First-principles data

DFT-PBEsol gives a bismuth-for-niobium substitution (Bi_Nb) (site 1 of 2) in hexagonal N5Nb4Ta [P-6m2] (dopant: Bi, 25%) a unit-cell edge length a of 3.001 Å, a lattice parameter c of 15.06 Å, an average of the 6 shortest interatomic distances from the doping site of 2.697 Å and a relative change in mean atomic volume of 10.37 %.
HSE06+D3(BJ) predicts that a 2D sheet of 4H-gallium monoselenide (4 layers thick) has a CBM depth below vacuum of 3.7 eV. Experiment gives GaSe (phase not stated) an electron affinity of 3.35 eV.
DFT-PBEsol gives a (110)-oriented indium monophosphide surface (16.7-Å-thick slab) an avg. NN distance rNN of 2.528 Å, a slab thickness d between the centres of the outermost atoms of 15.02 Å and a minimum distance between any two atoms of 2.508 Å.
r2SCAN+D3(BJ)-ATM predicts that a (11-20)-oriented trigonal MgO3Zn2 surface [P3m1] (4.9-Å-thick slab) has a CBM depth below vacuum of 3.4 eV.
DFT-r2SCAN predicts that orthorhombic GeSc2SeTe3 [Imm2] (remark: doubtful: it includes the strain energy of another functional's geometry) has a heat of formation of -1.0 eV atom⁻¹.
DFT-PBEsol gives chalcopyrite silver gallium diselenide a density of 5.733 g/cc, an avg. NN distance rNN of 2.470 Å, a unit-cell edge length a of 5.917 Å, a lattice parameter c of 11.11 Å and an average distance from Se to its 4 nearest neighbors of 2.513 Å. Experiment gives it a density of 5.84 g/cm³ (chalcopyrite, X-ray) and a = 5.985, c = 10.9 Å (chalcopyrite, 298 K).
DFT-HSE06 predicts that a (100)-oriented orthorhombic Pb3SSe2 surface [Immm] (8.5-Å-thick slab) has a calculated lowest direct bandgap of 1.782 eV.
DFT-PBEsol gives trigonal Al3CuNi [P-3m1] a heat of formation of -0.4 eV atom⁻¹.
PBEsol+D3 predicts that a 2D sheet of trigonal In2SSe [P-3m1] (2 layers thick) has a VBM depth below vacuum of 6.0 eV.
DFT-PBEsol predicts that a neutral manganese antisite on the cobalt site (Mn_Co) in orthorhombic Co2Mn2N [Cmmm] (25-atom simulation cell) (remark: doubtful) has an average outward relaxation of the first-neighbor shell around the defect of -0.037 Å and a max. displacement of host atoms of 0.041 Å.
DFT-PBE predicts that a neutral oxygen monovacancy (V_O) (next to 1 Hf) in tetragonal HfO6Pb2Ti [I4mm] (30-atom simulation cell) has a max. displacement of host atoms of 0.481 Å.
DFT-PBEsol gives a 2D sheet of BiSbTe3 a VBM depth below vacuum of 5.1 eV.
PW91 predicts that a 2D sheet of monoclinic NbS2Se2W [Cm] (2 layers thick) has a density of states within about 0.2 eV of the Fermi energy of 0.542 states/eV per atom.
DFT-PBEsol gives LaFe4P12 [Im-3] a density of states within about 0.4 eV of the Fermi energy of 0.292 states/eV per atom.
r2SCAN+rVV10 gives monoclinic AlGa3In2Sb6 [Cm] (remark: doubtful: it includes the strain energy of another functional's geometry) an enthalpy of mixing ΔH_mix from the Cm end members GaAlSb2 and GaInSb2 of 4.177 meV per atom.
RPBE gives monoclinic GeNi2Pt2Si3 [Pm] a density of states within about 0.4 eV of the Fermi energy of 0.308 states/eV per atom.